Calculated properties

formula  space group  system  functional  remark  result
the gas-phase dissociation SnMe2(OMe)2 → SnMe2(OMe) + OCH3  -  -  ωB97M-V//ωB97X-D3(BJ)  not checked against measurements  bond dissociation energy (BDE) at 0 K 3.42 eV
HCHO adsorbed on a bare CoSi2(111) slab with a Si-Co-Si surface trilayer  -  coverage 0.91 per nm², intact  vdW-DF2  -  shortest adsorbate–surface O–Si distance 1.76 Å
the reaction CH2C* → CH2* + C* on Si-terminated TiSi(210) (axes b < c < a)  -  -  harmonic transition-state theory on r2SCAN+rVV10//rev-vdW-DF2  the same calculation in rev-vdW-DF2 missed its lab check on barriers  log₁₀ of the forward rate constant k_f (s⁻¹) at 200 °C -6.9; log₁₀ of the forward rate constant k_f (s⁻¹) at 300 °C -3.5; log₁₀ of the forward rate constant k_f (s⁻¹) at 400 °C -1.0
amorphous mixed oxide of indium, gallium and zinc in the atomic proportions 1:2:1  -  Zn atom (neighbours O at 1.91, 1.92, 2.04 and 2.39 Å; nearest metal Zn at 2.97 Å; 2.15 Å from the defect) at an O vacancy (charge +2; the missing O was bonded to 1 In, 1 Ga and 1 Zn; nearest metals Zn at 2.1 Å, Ga at 2.7 Å, In at 2.9 Å, Zn at 3.4 Å and Ga at 3.5 Å)  HSE06 on r2SCAN geometries  such values missed their lab check; a learned potential made the glass; includes a lasting rearrangement of the glass  C_Q (e²qQ/h) of ⁶⁷Zn 32.1 MHz; electric field gradient asymmetry parameter 0.56
aluminum-doped Hf0.5Zr0.5O2 in the polar Pca2_1 phase, Al on 6.25% of cation sites with compensating V_O on 1.56% of O sites  -  (001) film at -2% biaxial strain, one quasi-random Hf15Zr15Al2O63 cell  LDA  not checked against measurements  a-axis lattice parameter 5.075 Å; b-axis length 4.878 Å; unit-cell parameter c 5.071 Å
germanium-doped monoclinic ZrO2, S.G. P21/c, 6.25% cation-site doping, 3.12% of O sites vacant and uncompensated  -  stress-free, one quasi-random Zr30Ge2O62 cell  r2SCAN+rVV10  -  beta angle of the monoclinic unit cell 98.6 degrees; cell volume normalized per cation site 35.18 Å³
L10 CdPt  -  -  r2SCAN + spin-orbit coupling  not checked against measurements  areal ballistic conductance for transport normal to the (001) plane 0.735 ×10¹⁵ S/m²; areal ballistic conductance for transport normal to the (100) plane 0.633 ×10¹⁵ S/m²; areal ballistic conductance for transport normal to the (110) plane 0.573 ×10¹⁵ S/m²; areal ballistic conductance for transport normal to the (101) plane 0.644 ×10¹⁵ S/m²; areal ballistic conductance for transport normal to the (111) plane 0.615 ×10¹⁵ S/m²; orientation-averaged ballistic conductance per unit area 0.639 ×10¹⁵ S/m²
bixbyite In2O3  Ia-3  Ru on In's site, on the 8a site with 6 O neighbours at a mean 2.18 Å, in the growth that favours it most, with chemical potentials relative to the elements of 0 eV for Ru and -1.94 eV for In  r2SCAN with HSE06 band edges  not checked against measurements  formation energy at the VBM for charge state +2 -3.65 eV; formation energy at the VBM for charge state +1 -1.96 eV; defect formation energy at mid-gap -1.04 eV